Relaxed structures from a DFT study of interstitial Li at the perfect basal screw dislocation in AlN (P63mc)

They can include metastable forms and reference structures, such as a clean host or a free molecule. Learned potentials proposed many of the starting structures, and made any amorphous part.

The defect in the dipole's cell (Al288LiN288, net moment 1 μB), relaxed in r2SCAN:
577
Lattice="16.2484 -14.9327 1.5532 16.1962 14.9327 -1.5536 0 0 12.4276" pbc="T T T"
N 22.725 7.206 -0.697
Al 10.131 7.761 -0.587
Al 20.926 7.777 -0.493
N 20.936 9.672 -0.467
N 20.927 4.74 -0.389
Al 11.941 5.281 -0.379
N 11.928 7.176 -0.432
N 17.327 7.183 -0.369
Al 15.532 7.767 -0.358
N 15.535 9.662 -0.361
Al 11.936 10.239 -0.444
Al 17.329 10.254 -0.36
Al 20.898 2.849 -0.262
N 15.537 4.69 -0.275
Al 17.328 5.288 -0.289
N 17.327 12.15 -0.293
Al 15.534 12.737 -0.267
N 11.924 2.191 -0.155
N 17.316 2.202 -0.104
Al 15.528 2.792 -0.12
N 15.559 -0.294 0.131
Al 17.346 0.304 0.117
Al 29.064 2.791 0.144
N 20.981 -0.262 0.217
Al 11.957 0.289 0.165
N 3.775 2.199 0.18
N 25.523 2.202 0.153
N 17.352 -2.781 0.308
Al 15.561 -2.192 0.275
Al 22.721 0.463 0.279
N 11.965 -2.794 0.358
Al 20.977 -2.174 0.422
N 10.198 -0.308 0.353
Al 10.178 -2.193 0.499
Al 7.442 2.788 0.521
Al 23.818 2.924 0.489
Al 25.487 5.312 0.547
N 10.168 -5.259 0.607
N 7.439 4.683 0.588
Al 22.763 -4.667 0.657
N 22.761 -2.765 0.656
Al 23.646 7.76 0.847
N 26.386 -5.273 0.947
Al 6.536 -4.673 0.918
N 23.686 4.736 0.85
N 6.524 -2.774 0.952
Al 9.224 5.27 0.96
N 9.215 7.17 0.951
Al 26.4 -2.208 1.062
N 20.024 7.186 1.082
Al 12.837 7.76 1.128
N 12.842 9.652 1.115
Al 20.029 10.25 1.108
N 28.189 -2.8 1.2
Al 4.733 -2.201 1.165
N 26.425 -0.315 1.205
N 9.176 2.186 1.241
N 12.846 4.687 1.2
Al 20.026 5.291 1.181
N 14.632 7.175 1.196
Al 18.229 7.77 1.176
N 18.232 9.665 1.184
Al 14.635 10.247 1.194
Al 6.481 0.323 1.299
N 18.234 4.696 1.27
Al 14.637 5.28 1.262
N 14.636 12.142 1.271
Al 18.229 12.736 1.268
N 4.721 -0.304 1.367
N 31.78 -0.298 1.427
Al 28.191 0.287 1.384
N 14.622 2.195 1.447
N 20.027 2.208 1.379
Al 12.836 2.792 1.383
Al 18.23 2.795 1.421
Al 1.122 0.299 1.453
N 14.656 -12.738 1.651
Al 18.243 -12.136 1.691
N 12.873 -0.302 1.733
N 18.259 -0.292 1.693
Al 14.651 0.295 1.665
Al 20.053 0.309 1.733
N 28.153 2.186 1.684
N 18.258 -10.238 1.835
Al 14.667 -9.653 1.837
N 14.66 -2.788 1.843
Al 4.683 2.806 1.777
Al 26.363 2.772 1.83
N 12.873 -10.246 1.885
Al 20.049 -9.641 1.93
N 14.66 -7.758 1.908
Al 18.254 -7.165 1.934
N 18.257 -5.272 1.93
Al 14.661 -4.682 1.917
Al 12.869 -2.196 1.884
Al 18.26 -2.193 1.853
Al 9.222 0.273 1.898
N 6.436 2.174 1.939
N 20.05 -7.748 2.026
Al 12.867 -7.166 1.973
N 12.868 -5.274 1.992
Al 20.053 -4.688 2.007
N 20.045 -2.799 1.951
N 9.256 -7.738 2.138
N 9.239 -2.779 2.095
N 26.369 4.667 2.063
Al 6.505 5.269 2.131
N 23.679 -5.268 2.233
Al 9.25 -4.678 2.18
Al 23.681 -2.19 2.238
N 23.761 -0.316 2.181
Al 23.669 -7.171 2.252
Li 23.917 1.572 2.257
N 7.456 -5.269 2.445
N 22.736 7.136 2.42
Al 25.474 -4.688 2.489
Al 7.456 -2.19 2.494
Al 22.74 5.215 2.493
Al 10.132 7.756 2.521
N 25.477 -2.787 2.588
N 10.155 4.682 2.56
Al 20.943 7.754 2.615
N 20.944 9.656 2.64
N 3.824 -2.787 2.72
N 7.502 -0.296 2.706
N 20.939 4.679 2.728
Al 11.942 5.279 2.727
N 11.929 7.175 2.676
N 17.327 7.179 2.736
Al 15.533 7.765 2.748
N 15.536 9.66 2.746
Al 11.941 10.227 2.666
Al 17.33 10.251 2.747
Al 29.091 -2.207 2.782
Al 25.534 0.133 2.837
Al 10.151 2.795 2.782
N 15.536 4.688 2.83
Al 17.328 5.283 2.815
N 17.328 12.147 2.814
Al 15.536 12.734 2.84
N 29.094 -0.309 2.929
N 11.924 2.19 2.95
N 2.028 -0.298 2.98
Al 3.809 0.308 2.969
Al 30.876 0.29 2.999
N 17.312 2.197 2.996
Al 15.526 2.79 2.981
Al 20.866 2.771 2.966
N 17.344 -12.736 3.219
Al 15.556 -12.145 3.224
N 15.556 -0.297 3.235
Al 17.343 0.297 3.22
N 22.462 1.994 3.166
Al 11.957 0.288 3.269
N 3.775 2.198 3.287
Al 29.06 2.782 3.254
N 15.564 -10.247 3.375
Al 17.355 -9.65 3.396
N 17.353 -2.787 3.411
Al 15.56 -2.195 3.381
N 20.878 -0.384 3.353
N 25.396 2.116 3.374
N 20.957 -10.229 3.484
Al 11.967 -9.66 3.469
N 11.956 -7.762 3.531
N 17.353 -7.756 3.478
Al 15.559 -7.167 3.464
N 15.561 -5.273 3.471
Al 17.356 -4.682 3.474
N 11.963 -2.797 3.464
Al 20.927 -2.248 3.531
N 10.198 -0.309 3.458
Al 20.958 -7.168 3.599
N 20.961 -5.27 3.586
Al 11.963 -4.688 3.552
Al 10.177 -2.194 3.605
Al 22.636 0.191 3.597
Al 7.442 2.788 3.627
Al 10.163 -7.165 3.688
N 10.166 -5.27 3.718
N 7.439 4.684 3.695
Al 25.442 5.255 3.675
N 22.752 -7.765 3.778
Al 22.758 -4.684 3.766
N 22.74 -2.787 3.768
Al 23.644 7.75 3.949
Al 6.538 -4.675 4.024
N 26.388 -5.279 4.058
N 6.525 -2.777 4.058
N 23.662 4.656 4.061
Al 9.225 5.268 4.068
N 9.215 7.167 4.059
Al 26.412 -2.247 4.202
N 20.024 7.177 4.185
Al 12.837 7.758 4.237
N 12.843 9.65 4.227
Al 20.03 10.247 4.21
N 28.201 -2.817 4.313
Al 4.734 -2.201 4.271
N 9.177 2.186 4.347
Al 23.583 2.762 4.315
N 12.845 4.686 4.307
Al 20.022 5.281 4.28
N 14.632 7.174 4.302
Al 18.229 7.765 4.279
N 18.234 9.661 4.29
Al 14.636 10.244 4.301
N 26.451 -0.363 4.377
Al 6.482 0.323 4.405
N 18.223 4.697 4.378
Al 14.636 5.279 4.368
N 14.64 12.139 4.379
Al 18.231 12.735 4.374
N 4.722 -0.304 4.473
N 31.783 -0.3 4.534
Al 28.198 0.275 4.51
N 19.919 2.183 4.544
Al 12.835 2.791 4.489
Al 18.176 2.797 4.546
Al 1.124 0.298 4.559
N 14.62 2.195 4.553
N 14.654 -12.743 4.759
Al 18.244 -12.137 4.797
N 12.87 -0.303 4.839
N 18.217 -0.309 4.814
Al 14.65 0.294 4.771
Al 19.994 0.294 4.84
N 28.15 2.177 4.792
N 18.257 -10.239 4.942
Al 14.664 -9.656 4.943
N 14.659 -2.79 4.949
Al 4.684 2.806 4.883
Al 26.368 2.774 4.925
N 12.873 -10.254 4.994
Al 20.048 -9.642 5.037
N 14.658 -7.76 5.015
Al 18.252 -7.167 5.042
N 18.251 -5.275 5.039
Al 14.66 -4.684 5.023
Al 12.867 -2.197 4.99
Al 18.243 -2.202 4.968
Al 9.222 0.273 5.004
N 6.436 2.174 5.046
N 20.048 -7.75 5.135
Al 12.864 -7.171 5.078
N 12.867 -5.278 5.097
Al 20.047 -4.695 5.13
N 20.029 -2.807 5.092
N 9.243 -7.772 5.249
N 9.238 -2.779 5.202
N 23.714 -0.333 5.207
N 26.382 4.667 5.172
Al 6.505 5.268 5.239
N 23.675 -5.278 5.342
Al 9.249 -4.679 5.285
Al 23.677 -2.217 5.346
Al 23.668 -7.178 5.36
N 7.457 -5.276 5.548
N 22.727 7.173 5.532
Al 25.47 -4.704 5.602
Al 7.456 -2.189 5.6
Al 22.72 5.277 5.617
Al 10.133 7.753 5.631
N 25.463 -2.811 5.702
N 10.154 4.681 5.668
Al 20.931 7.765 5.72
N 20.94 9.663 5.747
N 3.825 -2.789 5.824
N 7.502 -0.296 5.811
N 20.928 4.697 5.836
Al 11.941 5.278 5.835
N 11.93 7.173 5.784
N 17.325 7.182 5.843
Al 11.935 10.236 5.772
Al 29.097 -2.208 5.892
Al 25.437 0.257 5.896
N 22.627 2.166 5.946
Al 10.15 2.795 5.89
N 15.53 4.69 5.939
Al 17.322 5.288 5.923
Al 15.531 7.766 5.855
N 15.536 9.66 5.854
Al 17.331 10.251 5.852
N 17.329 12.147 5.92
Al 15.538 12.735 5.947
N 29.109 -0.311 6.042
Al 20.878 2.789 6.021
N 2.03 -0.298 6.086
Al 3.811 0.308 6.076
Al 30.885 0.291 6.107
N 11.924 2.19 6.057
N 17.283 2.196 6.12
Al 15.508 2.792 6.096
N 17.346 -12.737 6.325
Al 15.558 -12.144 6.329
N 15.543 -0.3 6.348
Al 17.324 0.299 6.335
N 20.934 -0.309 6.446
Al 11.957 0.289 6.376
N 3.777 2.198 6.393
Al 29.067 2.789 6.356
N 15.566 -10.247 6.48
Al 17.357 -9.649 6.503
N 17.344 -2.788 6.528
Al 15.553 -2.196 6.491
N 25.392 2.187 6.468
N 20.957 -10.229 6.591
Al 11.969 -9.655 6.573
N 11.956 -7.758 6.637
N 17.353 -7.755 6.587
Al 15.559 -7.167 6.57
N 15.559 -5.273 6.578
Al 17.352 -4.682 6.585
N 11.964 -2.797 6.57
Al 20.95 -2.205 6.637
N 10.198 -0.308 6.564
Al 22.696 0.33 6.598
Al 20.959 -7.17 6.709
N 20.962 -5.275 6.699
Al 11.962 -4.688 6.657
Al 10.177 -2.193 6.71
Al 7.442 2.788 6.736
Al 10.16 -7.168 6.785
N 10.165 -5.271 6.82
N 7.439 4.683 6.803
Al 25.454 5.282 6.771
N 22.753 -7.766 6.888
Al 22.756 -4.685 6.875
N 22.739 -2.791 6.875
Al 6.537 -4.676 7.127
Al 23.647 7.773 7.055
N 26.389 -5.285 7.167
N 6.525 -2.776 7.163
N 23.672 4.705 7.154
Al 9.224 5.268 7.176
N 9.215 7.166 7.168
Al 26.399 -2.204 7.286
Al 23.667 2.809 7.266
N 20.02 7.186 7.292
Al 12.835 7.763 7.343
N 12.841 9.655 7.332
Al 20.027 10.254 7.317
N 28.187 -2.803 7.416
Al 4.734 -2.201 7.377
N 26.423 -0.312 7.428
N 12.842 4.686 7.415
Al 20.013 5.292 7.384
N 14.63 7.177 7.41
Al 18.225 7.771 7.387
N 18.232 9.666 7.398
Al 14.634 10.248 7.407
Al 6.482 0.324 7.512
N 9.177 2.186 7.455
N 18.222 4.699 7.484
Al 14.633 5.282 7.476
N 14.637 12.143 7.484
Al 18.229 12.738 7.481
N 4.722 -0.304 7.58
N 31.789 -0.3 7.641
Al 28.188 0.283 7.601
N 19.962 2.2 7.613
Al 12.829 2.792 7.599
Al 18.192 2.798 7.639
Al 1.128 0.299 7.666
N 14.611 2.195 7.666
N 14.658 -12.74 7.864
Al 18.246 -12.136 7.903
N 12.867 -0.302 7.948
N 18.236 -0.297 7.914
Al 14.644 0.295 7.882
Al 20.016 0.313 7.94
N 28.161 2.188 7.892
N 18.259 -10.238 8.049
Al 14.669 -9.652 8.048
Al 4.684 2.806 7.991
Al 26.391 2.804 8.014
N 12.878 -10.248 8.097
Al 20.05 -9.641 8.145
N 14.659 -7.756 8.122
Al 18.256 -7.161 8.149
N 18.258 -5.267 8.147
Al 14.66 -4.682 8.131
N 14.657 -2.788 8.06
Al 12.866 -2.197 8.098
Al 18.25 -2.194 8.072
Al 9.223 0.273 8.111
N 20.049 -7.749 8.244
Al 12.866 -7.165 8.182
N 12.867 -5.274 8.203
Al 20.053 -4.677 8.234
N 20.042 -2.781 8.193
N 6.436 2.174 8.153
N 9.24 -2.775 8.307
N 23.727 -0.303 8.257
N 26.392 4.691 8.271
Al 6.505 5.271 8.346
N 9.246 -7.752 8.353
N 23.678 -5.271 8.45
Al 9.252 -4.673 8.389
Al 23.679 -2.193 8.434
Al 23.67 -7.172 8.469
N 22.725 7.197 8.633
N 7.459 -5.26 8.655
Al 25.473 -4.686 8.702
Al 7.457 -2.188 8.705
Al 22.72 5.307 8.697
Al 10.132 7.76 8.736
N 25.466 -2.788 8.795
N 22.642 2.172 8.847
N 10.154 4.681 8.776
Al 20.928 7.778 8.826
N 3.824 -2.784 8.93
N 7.503 -0.295 8.918
N 20.932 4.717 8.939
Al 11.94 5.281 8.943
N 11.928 7.176 8.89
N 17.323 7.184 8.95
N 20.938 9.673 8.853
Al 11.935 10.242 8.877
Al 29.093 -2.202 8.993
Al 25.45 0.275 8.973
Al 10.149 2.795 8.999
N 15.53 4.691 9.044
Al 17.32 5.289 9.028
Al 15.529 7.769 8.962
N 15.534 9.663 8.96
Al 17.328 10.255 8.959
N 17.327 12.15 9.027
N 29.106 -0.305 9.135
Al 20.895 2.814 9.096
Al 15.534 12.738 9.053
N 2.03 -0.297 9.195
Al 3.81 0.309 9.183
Al 30.885 0.293 9.208
N 11.923 2.191 9.167
N 17.295 2.199 9.216
Al 15.514 2.793 9.199
N 17.35 -12.736 9.431
Al 15.566 -12.141 9.432
Al 17.335 0.303 9.439
N 15.551 -0.296 9.454
N 20.949 -0.286 9.545
Al 11.956 0.29 9.486
N 3.776 2.199 9.501
N 25.407 2.209 9.539
Al 29.087 2.797 9.451
N 15.57 -10.243 9.586
Al 17.36 -9.646 9.609
N 17.351 -2.781 9.634
Al 15.558 -2.193 9.597
N 20.958 -10.229 9.698
Al 11.98 -9.642 9.676
N 17.356 -7.751 9.693
N 11.96 -7.748 9.742
Al 15.562 -7.163 9.677
N 15.562 -5.269 9.685
Al 17.357 -4.676 9.692
N 11.964 -2.793 9.678
Al 20.961 -2.186 9.742
N 10.198 -0.306 9.673
Al 22.708 0.355 9.652
Al 20.961 -7.161 9.815
N 20.967 -5.262 9.803
Al 11.965 -4.683 9.764
Al 10.178 -2.191 9.818
Al 7.442 2.789 9.843
Al 10.166 -7.153 9.888
N 10.168 -5.26 9.926
N 7.439 4.684 9.909
Al 25.465 5.311 9.863
N 22.753 -7.763 9.995
Al 22.762 -4.668 9.98
N 22.751 -2.767 9.976
Al 6.536 -4.667 10.234
Al 23.67 2.853 10.165
N 23.679 4.733 10.216
Al 23.648 7.788 10.158
N 26.387 -5.276 10.27
N 6.524 -2.77 10.27
Al 9.224 5.271 10.282
N 9.215 7.17 10.273
Al 26.4 -2.194 10.383
N 20.018 7.197 10.397
Al 12.836 7.764 10.45
N 12.841 9.656 10.437
Al 20.025 10.256 10.425
N 28.188 -2.797 10.52
Al 4.733 -2.199 10.484
N 26.432 -0.301 10.513
N 12.845 4.687 10.522
Al 20.007 5.306 10.486
N 14.631 7.178 10.518
Al 18.222 7.775 10.494
N 18.23 9.669 10.504
Al 14.634 10.249 10.515
Al 6.482 0.323 10.619
N 9.175 2.186 10.563
N 18.221 4.704 10.587
Al 14.636 5.281 10.584
N 14.635 12.145 10.591
Al 18.228 12.739 10.588
N 4.721 -0.302 10.688
N 31.783 -0.297 10.747
Al 28.197 0.29 10.696
N 19.965 2.213 10.69
Al 12.835 2.792 10.706
Al 18.196 2.804 10.737
Al 1.124 0.3 10.773
N 14.621 2.197 10.773
N 14.67 -12.739 10.966
Al 18.245 -12.135 11.011
N 18.25 -0.292 11.018
Al 14.65 0.297 10.988
Al 20.027 0.328 11.041
N 28.189 2.193 10.979
N 12.871 -0.3 11.055
Al 4.683 2.806 11.098
Al 26.434 2.822 11.071
N 12.884 -10.24 11.2
N 18.259 -10.237 11.156
Al 14.674 -9.648 11.154
N 14.663 -7.753 11.228
Al 14.663 -4.679 11.238
N 14.66 -2.786 11.166
Al 12.868 -2.195 11.205
Al 18.258 -2.189 11.178
Al 9.222 0.272 11.22
Al 20.05 -9.64 11.251
N 20.05 -7.748 11.348
Al 12.87 -7.16 11.289
Al 18.257 -7.158 11.256
N 12.869 -5.269 11.31
N 18.263 -5.262 11.253
Al 20.059 -4.668 11.34
N 20.054 -2.768 11.297
N 6.435 2.175 11.26
N 9.24 -2.772 11.414
N 23.743 -0.276 11.357
N 26.395 4.707 11.361
N 9.249 -7.731 11.456
Al 9.253 -4.669 11.497
Al 23.682 -2.168 11.545
Al 6.505 5.27 11.452
Al 23.67 -7.168 11.574
N 23.679 -5.265 11.554
N 22.628 2.265 11.719
N 7.459 -5.25 11.762
Al 25.472 -4.679 11.805
Al 7.456 -2.189 11.814
Al 22.713 5.325 11.772
N 25.469 -2.778 11.896
N 10.155 4.682 11.881
N 3.823 -2.782 12.038
N 7.502 -0.295 12.027
Al 29.091 -2.2 12.1
Al 25.477 0.284 12.065
Al 10.15 2.796 12.104
N 29.098 -0.301 12.243
N 2.027 -0.296 12.302
Al 3.809 0.308 12.29
Al 30.879 0.295 12.317
N 17.347 -12.735 12.539
Al 15.56 -12.142 12.544
N 15.566 -10.244 12.695
Al 17.358 -9.647 12.716
N 20.957 -10.229 12.804
Al 11.986 -9.637 12.78
N 17.355 -7.753 12.798
N 11.964 -7.745 12.848
Al 15.561 -7.164 12.785
N 15.562 -5.27 12.792
Al 17.357 -4.676 12.797
Al 20.962 -7.165 12.919
N 20.972 -5.269 12.904
Al 11.966 -4.684 12.873
Al 10.17 -7.15 12.997
N 22.754 -7.764 13.1
